{"formula": "SrGaAs", "sg": "Pnma, #62", "xc": "r2SCAN+rVV10", "average partial charge on strontium by Bader partitioning [e]": 1.41, "average partial charge on gallium by Bader partitioning [e]": 0.05, "average partial charge on arsenic by Bader partitioning [e]": -1.46}
{"formula": "Sr2Ir4SnSb3", "sg": "P-4m2, #115", "xc": "r2SCAN", "E_f [eV/atom]": -0.58}
{"formula": "CaOBr2", "sg": "Cm, #8", "xc": "r2SCAN", "conduction-band mass along the layers [m_e]": 1.5, "electron DOS effective mass [m_e]": 1.2, "effective density of states in the conduction band at 300 K [cm⁻³]": 3.3e+19, "gap to the next-higher conduction band [eV]": 3.15, "effective mass of a hole (m*_h) [m_e]": 1.6, "in-plane m_h* [m_e]": 1.5}
{"formula": "AcNiRhO6", "sg": "P312, #149", "xc": "r2SCAN+U", "electron DOS effective mass [m_e]": 11, "effective density of states in the conduction band at 300 K [cm⁻³]": 9.1e+20, "energy separation to the next conduction band of the same spin [eV]": 0.00, "effective mass of a hole (m*_h) [m_e]": 8.1, "hole DOS mass m_dh [m_e]": 9.8, "effective density of states for holes at T = 300 K [cm⁻³]": 7.7e+20}
{"formula": "GaAlBi", "sg": "P2_1/m, #11", "xc": "r2SCAN", "Al NQCC (absolute value) [MHz]": 5.26, "highest pure quadrupole resonance frequency of aluminum [MHz]": 1.58, "V_zz(Bi) [×10²¹ V/m²]": 32.2, "(V_xx − V_yy)/V_zz at the Bi site": 0.68, "Bi NQCC (absolute value) [MHz]": 328, "highest pure quadrupole resonance frequency of bismuth [MHz]": 52.6}
{"formula": "LaYCu3", "sg": "Cmcm", "xc": "r2SCAN", "volume-normalized absorption cross section of a small nanosphere in water (400–700 nm) [μm²/μm³]": 29, "volume-normalized absorption cross section of a small nanosphere in water (700–1350 nm) [μm²/μm³]": 3.5}
{"formula": "BaMgPt2Zn", "sg": "I-4m2, #119", "xc": "r2SCAN", "volume-normalized absorption cross section of a small nanosphere in water (400–700 nm) [μm²/μm³]": 19, "volume-normalized absorption cross section of a small nanosphere in water (700–1350 nm) [μm²/μm³]": 7.6}
{"formula": "LaMg2Pd4Zn", "sg": "R-3m, #166", "xc": "r2SCAN", "Mg NQCC (absolute value) [MHz]": 5.39, "highest pure quadrupole resonance frequency of magnesium [MHz]": 1.62, "V_zz(Zn) [×10²¹ V/m²]": -0.41, "(V_xx − V_yy)/V_zz at the Zn site": 0.00, "Zn NQCC (absolute value) [MHz]": 1.21, "highest pure quadrupole resonance frequency of zinc [MHz]": 0.363}